Computed values

1. SiH4/Ru(10-11): detailed balance with unit sticking on r²SCAN+rVV10//rev-vdW-DF2 (remark: the same calculation in rev-vdW-DF2 missed its lab check on binding energies; some starts fell apart, so it may be short-lived) log10 of the desorption rate constant in s⁻¹ at 200 °C -12.8, log10 of the desorption rate constant in s⁻¹ at 300 °C -8.1, log10 of the desorption rate constant in s⁻¹ at 400 °C -4.8